DFT results

* WOCl⁺ + Cl + 2e⁻ channel in electron ionization of gaseous WOCl₂: B2GP-PLYP-D3(BJ)//ωB97X-D3(BJ) (remark: not checked against measurements; a ground state's spin is unsure) thermochemical threshold at 0 K 13.11 eV
* gas-phase dissociative ionization e⁻ + MgH(NHMe) → Mg(NHMe)⁺ + H + 2 e⁻: CCSD(T)//ωB97X-D3(BJ) (remark: not checked against measurements) thermochemical threshold at 0 K 9.98 eV
* S⁺ + H + 2e⁻ channel of gas-phase SH electron ionization: CCSD(T)//ωB97X-D3(BJ) (remark: not checked against measurements) thermochemical threshold at 0 K 13.84 eV
* polar dissociation of an isolated SOBr₂ molecule to SBr₂⁺ and O⁻ by electron impact: B2GP-PLYP-D3(BJ)//ωB97X-D3(BJ) (remark: not checked against measurements) thermochemical threshold at 0 K 11.87 eV
* gas-phase dissociative ionization e⁻ + MgCp(SH) → MgCp + SH⁺ + 2 e⁻: CCSD(T)//ωB97X-D3(BJ) (remark: not checked against measurements) thermochemical threshold at 0 K 13.99 eV
* polar dissociation of an isolated GaFI molecule to GaF⁺ and I⁻ by electron impact: ωB97M-V//ωB97X-D3(BJ) (remark: not checked against measurements) thermochemical threshold at 0 K 8.30 eV
* gas-phase dissociative ionization e⁻ + MoF5(NHMe) → MoF4(NHMe) + F⁺ + 2 e⁻: r2SCAN-D4//ωB97X-D3(BJ) (remark: not checked against measurements) thermochemical threshold at 0 K 21.24 eV
* dissociation of an isolated CClBr molecule into CBr and Cl⁻ upon capture of a free electron: ωB97M-V//ωB97X-D3(BJ) (remark: not checked against measurements) thermochemical threshold at 0 K -0.16 eV